Simulation summary

Crystal & Symmetry & Functional & Remark & Total energy with respect to the P-1 structure [meV atom⁻¹] \\
\hline
rhombohedral CuIr & R-3m & BLYP & doubtful: it includes the strain energy of another functional's geometry & -296.9 \\
η2-CuAl & C2/m & DFT (PBEsol) & doubtful: it includes the strain energy of another functional's geometry & -0.77 \\
AgAl3 & Pm-3m & DFT (r2SCAN) & doubtful: it includes the strain energy of another functional's geometry & 58.91 \\
orthorhombic Al$_{2}$SiO$_{5}$ & Cmcm & SevenNet-l3i5 (machine-learned potential) & - & 91.54 \\